{"formula": "4H-carborundum", "sg": "P63mc", "case": "C-site O (O_C), 4H, hexagonal carbon site, +2 charge state, defect density 1e20 cm⁻³, electron-phonon scattering neglected, isotropic average", "xc": "r2SCAN + T-matrix and Boltzmann transport", "remark": "this method missed its lab check on dopants that give free carriers; the defect's scattering is probably a little low", "phonon thermal conductivity at room temperature with mean free paths limited to 20 nm by boundary scattering [W/mK]": 27.2, "phonon thermal conductivity at room temperature with mean free paths limited to 100 nm by boundary scattering [W/mK]": 62.9, "phonon thermal conductivity at room temperature with mean free paths limited to 1000 nm by boundary scattering [W/mK]": 120}
{"formula": "IGZO", "sg": "R3m", "case": "In-site Pt (Pt_In), modeled as ordered, 1 x 10^20 defects per cm^3 of charge +1, ignoring phonon scattering by free carriers, mean over all directions", "xc": "PBEsol (partly with r2SCAN force constants) + T-matrix and Boltzmann transport", "remark": "the same calculation in r2SCAN missed its lab check on dopants that give free carriers; the defect's scattering is probably a little low; the real, disordered material conducts heat much less well", "LTC at room temperature with the defect modelled solely by changes in interatomic force constants [W/mK]": 21.2}
{"formula": "gallium mononitride", "case": "N-site P (P_N), isotropic average, with 1e20 neutral defects per cm³", "xc": "PBEsol (partly with r2SCAN force constants) + T-matrix and Boltzmann transport", "remark": "the same calculation in r2SCAN missed its lab check", "lattice thermal conductivity at room temperature with defect scattering from the mass difference only [W/mK]": 217, "LTC at room temperature with the defect modelled solely by changes in interatomic force constants [W/mK]": 157}
{"formula": "beta-gallia", "case": "Ga-site Y (Y_Ga), octahedral Ga position, charge q = 0, isotropic average", "xc": "HSE06 (partly with r2SCAN force constants) + T-matrix and Boltzmann transport", "remark": "the same calculation in r2SCAN missed its lab check", "κph (T = 300 K, n_def = 1 × 10¹⁷ cm⁻³) [W/mK]": 16.2, "phononic thermal conductivity at room temperature with 1 × 10¹⁸ defects per cubic centimeter [W/mK]": 16.2, "phononic thermal conductivity at room temperature with 1 × 10¹⁹ defects per cubic centimetre [W/mK]": 15.9, "300 K lattice thermal conductivity at a defect density of 1E20 cm-3 [W/mK]": 13.9, "phonon thermal conductivity at room temperature and a defect density of 1 × 10²¹ cm⁻³ [W/mK]": 8.89}